YbVO3 (space group P-1) | r²SCAN+U | states at Fermi level with spin-orbit coupling: 0.67 per eV per atom
monoclinic Au$_{3}$RuLa$_{4}$ (space group Pm, no. 6) | r²SCAN | states at Fermi level with spin-orbit coupling: 0.72 per eV per atom
monoclinic USr$_{4}$N$_{4}$ (space group C2/m, no. 12) | r²SCAN+rVV10 | states at Fermi level with spin-orbit coupling: 0.20 per eV per atom
tetragonal Pt$_{2}$Co (space group I4/mmm, no. 139) | r²SCAN | states at Fermi level with spin-orbit coupling: 0.70 per eV per atom | cohesive energy with spin-orbit coupling: 5.11 eV/atom